First-principles data

Compound; Functional; Result
Ia-3 La2O3(110) on I4mm BaSrTi2O6(100) [perovskite (110)]; r2SCAN+rVV10 with HSE06 band edges; "valence-band edge of La₂O₃ above that of BaSrTi₂O₆ -0.16 eV; conduction-band edge of La₂O₃ above that of BaSrTi₂O₆ 1.45 eV"
monoclinic HfS₃(001)/cubic GaSb(110) junction; r2SCAN+rVV10 with HSE06 band edges; "valence-band edge of HfS₃ above that of GaSb -1.74 eV; conduction-band edge of HfS₃ above that of GaSb -0.42 eV"